According to a collision-limit estimate on ωB97M(2)//PBE0-D3(BJ), the gas-phase reaction SiCl3(OSiH3) → SiCl3 + OSiH3 (remark: not checked against measurements) has an upper-bound log10 k(p→∞) at 200 °C, with k in s⁻¹ of -43.7, an upper-bound log10 k(p→∞) at 300 °C, with k in s⁻¹ of -32.8 and an upper-bound log10 k(p→∞) at 400 °C, with k in s⁻¹ of -25.1. According to a collision-limit estimate on PBE0-D3(BJ), the gas-phase reaction SbCl3(SMe2) → SbCl3 + Me2S (remark: not checked against measurements) has an upper-bound log10 k(p→∞) at 200 °C, with k in s⁻¹ of 12.7.